First-principles data

With r²SCAN+rVV10 on rev-vdW-DF2 geometries, we obtain for an ordered monolayer of the carboxylic acid C13H23F3O2 (R-COOH → RCOO* + H*, R = 12,12,12-trifluorododecyl, H* on a surface anion) on clean alpha-Al₂O₃ (0001) (3.41 molecules per nm², 2 per cell) (remark: not checked against measurements) a reaction energy per molecule (from the uncoated surface and the gas, negative if favourable) of -3.40 eV.
With rev-vdW-DF2, we obtain for an ordered monolayer of the carboxylic acid C19H38O2 (R-COOH → RCOO* + ½ H2, R = octadecyl) on (111) face of bare iridium (3.93 molecules per nm², 1 per cell) (remark: not checked against measurements; a thicker slab probably binds a little more strongly) a reaction energy per molecule (from the uncoated surface and the gas, negative if favourable) of -2.25 eV and a reaction energy per area (from the uncoated surface and the gas, negative if favourable) of -8.8 eV/nm².
Calculations on an ordered monolayer of the thiol C2H6S (R-SH → RS* + H*, R = ethyl, H* on a surface anion) on bare Cu2O(111) (4.84 molecules per nm², 3 per cell) with optB88-vdW on rev-vdW-DF2 geometries (remark: not checked against measurements; a non-stoichiometric surface may be more stable; the molecules pull a cation off the surface, and may etch it) yield a reaction energy per molecule (from the uncoated surface and the gas, negative if favourable) of -1.91 eV.
With r²SCAN+rVV10 on rev-vdW-DF2 geometries, we obtain for an ordered monolayer of the alkene C10H20 (Si-H* + R-CH=CH2 → Si-CH2CH2R*, R = octyl) on Si(111), with one H on each top Si atom (3.91 molecules per nm², 2 per cell) (remark: not checked against measurements) a reaction energy per molecule (from the uncoated surface and the gas, negative if favourable) of -2.10 eV.
With rev-vdW-DF2, we obtain for an ordered monolayer of the carboxylic acid C11H5F17O2 (R-COOH → RCOO* + H*, R = 1H,1H,2H,2H-perfluorodecyl, H* on a surface anion) on anatase-type TiO₂ with a clean exposed (101) plane (3.45 molecules per nm², 2 per cell) (remark: not checked against measurements) a reaction energy per molecule (from the uncoated surface and the gas, negative if favourable) of -1.91 eV and a reaction energy per area (from the uncoated surface and the gas, negative if favourable) of -6.6 eV/nm².
With rev-vdW-DF2, we obtain for an ordered monolayer of the thiol C12H23F3S (R-SH → RS* + ½ H2, R = 12,12,12-trifluorododecyl) on (111) face of bare copper (3.04 molecules per nm², 1 per cell) (remark: not checked against measurements; without the metal adatoms that real thiolates bind) a reaction energy per molecule (from the uncoated surface and the gas, negative if favourable) of -2.13 eV and a reaction energy per area (from the uncoated surface and the gas, negative if favourable) of -6.5 eV/nm².
Calculations on an ordered monolayer of the sulfonic acid C12H26O3S (R-SO3H → RSO3* + ½ H2, R = dodecyl) on (0001) face of bare ruthenium (3.97 molecules per nm², 1 per cell) with r²SCAN+rVV10 on rev-vdW-DF2 geometries (remark: not checked against measurements) yield a reaction energy per molecule (from the uncoated surface and the gas, negative if favourable) of -3.03 eV and a work function of the uncoated surface of 5.17 eV.
Calculations on an ordered monolayer of the phosphonic acid C10H6F17O3P (R-PO(OH)2 → RPO3* + H2, R = 1H,1H,2H,2H-perfluorodecyl) on (110) face of bare molybdenum (3.58 molecules per nm², 1 per cell) with rev-vdW-DF2 (remark: not checked against measurements) yield a reaction energy per molecule (from the uncoated surface and the gas, negative if favourable) of -3.97 eV, a reaction energy per area (from the uncoated surface and the gas, negative if favourable) of -14.2 eV/nm² and a work function of the uncoated surface of 4.86 eV.
With rev-vdW-DF2, we obtain for an ordered monolayer of the carboxylic acid C5H10O2 (R-COOH → RCOO* + ½ H2, R = butyl) on bare (100)-oriented TiN surface (3.74 molecules per nm², 1 per cell) (remark: not checked against measurements) a reaction energy per molecule (from the uncoated surface and the gas, negative if favourable) of -2.54 eV, a reaction energy per area (from the uncoated surface and the gas, negative if favourable) of -9.5 eV/nm² and a work function of the uncoated surface of 3.20 eV.
Calculations on an ordered monolayer of the phosphonic acid C4H11O3P (R-PO(OH)2 → RPO3* + H2, R = butyl) on (0001) face of bare cobalt (3.81 molecules per nm², 1 per cell) with r²SCAN+rVV10 on rev-vdW-DF2 geometries (remark: not checked against measurements) yield a reaction energy per molecule (from the uncoated surface and the gas, negative if favourable) of -1.28 eV and a work function of the uncoated surface of 5.11 eV.
Calculations on an ordered monolayer of the carboxylic acid C13H26O2 (R-COOH → RCOO* + ½ H2, R = dodecyl) on (111) face of bare gold (3.92 molecules per nm², 2 per cell) with optB88-vdW on rev-vdW-DF2 geometries (remark: not checked against measurements; without the herringbone reconstruction) yield a reaction energy per molecule (from the uncoated surface and the gas, negative if favourable) of -1.11 eV.
Calculations on an ordered monolayer of the thiol C10H5F17S (R-SH → RS* + H*, R = 1H,1H,2H,2H-perfluorodecyl, H* on a surface anion) on pristine m-HfO₂(-111) (3.44 molecules per nm², 3 per cell) with rev-vdW-DF2 (remark: not checked against measurements; protons moved, so the layer isn't quite the equation's product) yield a reaction energy per molecule (from the uncoated surface and the gas, negative if favourable) of -1.92 eV and a reaction energy per area (from the uncoated surface and the gas, negative if favourable) of -6.6 eV/nm².
Calculations on an ordered monolayer of the phosphonic acid C4H11O3P (R-PO(OH)2 → RPO3H* + H*, R = butyl, H* on a surface anion) on bare wurtzite ZnO(10-10) (2.98 molecules per nm², 1 per cell) with BEEF-vdW on rev-vdW-DF2 geometries (remark: not checked against measurements) yield a reaction energy per molecule (from the uncoated surface and the gas, negative if favourable) of -3.18 eV.
Calculations on an ordered monolayer of the phosphonic acid C8H19O3P (R-PO(OH)2 → RPO3* + H2, R = octyl) on bare W(110) (4.72 molecules per nm², 1 per cell) with optB88-vdW on rev-vdW-DF2 geometries (remark: not checked against measurements) yield a reaction energy per molecule (from the uncoated surface and the gas, negative if favourable) of -4.39 eV.
With optB88-vdW on rev-vdW-DF2 geometries, we obtain for an ordered monolayer of the phosphonic acid C12H27O3P (R-PO(OH)2 → RPO3H* + ½ H2, R = dodecyl) on bare Ag(111) (3.47 molecules per nm², 1 per cell) (remark: not checked against measurements) a reaction energy per molecule (from the uncoated surface and the gas, negative if favourable) of -2.53 eV.
Calculations on an ordered monolayer of the silanetriol C11H26O4Si (O-H* + R-Si(OH)3 → O-Si(OH)2R* + H2O, R = 11-hydroxyundecyl) on (0001) face of α-quartz (SiO₂) carrying 9.7 geminal silanol groups per square nanometre (3.25 molecules per nm², 2 per cell) with r²SCAN+rVV10 on rev-vdW-DF2 geometries (remark: not checked against measurements; the silanes aren't cross-linked; includes a rearrangement of the surface) yield a reaction energy per molecule (from the uncoated surface and the gas, negative if favourable) of -1.31 eV.
Calculations on an ordered monolayer of the alkene C14H28 (Ge-H* + R-CH=CH2 → Ge-CH2CH2R*, R = dodecyl) on H–Ge(100)-2×1 (two H per dimer, one on each Ge) (3.13 molecules per nm², 1 per cell) with optB88-vdW on rev-vdW-DF2 geometries (remark: not checked against measurements) yield a reaction energy per molecule (from the uncoated surface and the gas, negative if favourable) of -2.76 eV.
With rev-vdW-DF2, we obtain for an ordered monolayer of the thiol C18H38S (R-SH → RS* + ½ H2, R = octadecyl) on (111) face of bare rhodium (5.36 molecules per nm², 1 per cell) (remark: not checked against measurements) a reaction energy per molecule (from the uncoated surface and the gas, negative if favourable) of -3.24 eV, a reaction energy per area (from the uncoated surface and the gas, negative if favourable) of -17.4 eV/nm² and a work function of the uncoated surface of 5.46 eV.
Calculations on an ordered monolayer of the thiol C4H10S (R-SH → RS* + ½ H2, R = butyl) on (111) face of bare platinum (3.75 molecules per nm², 1 per cell) with r²SCAN+rVV10 on rev-vdW-DF2 geometries (remark: not checked against measurements) yield a reaction energy per molecule (from the uncoated surface and the gas, negative if favourable) of -2.03 eV and a work function of the uncoated surface of 5.82 eV.
With rev-vdW-DF2, we obtain for an ordered monolayer of the amine C12H27N (R-NH2 → RNH2*, R = dodecyl) on bare monoclinic ZrO2(-111) (4.51 molecules per nm², 2 per cell) (remark: not checked against measurements) a reaction energy per molecule (from the uncoated surface and the gas, negative if favourable) of -1.87 eV and a reaction energy per area (from the uncoated surface and the gas, negative if favourable) of -8.5 eV/nm².